PET-MAD-S 1.6 (machine-learned potential) gives the (010) facet of In₃GaAs₂Sb₂ [Cm] (8.8 Å film) a surface formation energy of 0.51 J/m².

LAK gives the (001) facet of SnGe₂O₆ [C2/c] (10.6 Å film) (remark: doubtful: it includes the strain energy of another functional's geometry) a surface formation energy of 1.48 J/m².